Simulation summary

## monoclinic SnBiF₅ in P2₁/c
r2SCAN+rVV10 results
volume per atom: 14.9 Å^3/atom